DFT results

bare Mo(110) versus β-Si3N4(0001) with 6.0 OH and 6.0 NH per nm², initial uptake of MoCl5 after the inhibitor (dimethylamino)trimethylsilane (100 Pa; a layer with a one-molecule gap in each cell wherever it stays), precursor at 10 Pa / transition-state theory on optB88-vdW//r2SCAN+rVV10 (no better than guessing on published processes) (remark: r2SCAN+rVV10 missed its lab check on sticking probabilities; first steps on ideal surfaces, not a film's selectivity; the slab has a lower form; this approach missed its lab check on selectivity; uptake on Mo(110) may be too high; uptake on hydroxylated Si3N4 is rough) / log10(rate on Mo(110) / rate on hydroxylated Si3N4) at 250 °C: 0.7 / log10(rate on Mo(110) / rate on hydroxylated Si3N4) at 400 °C: 1.5 / log10(rate on Mo(110) / rate on hydroxylated Si3N4) at 550 °C: 2.0